DFT results

SCAN gives MgCdHg2Se4 [Cm] (remark: doubtful: it includes the strain energy of another functional's geometry) a ΔHf of -0.62 eV/atom.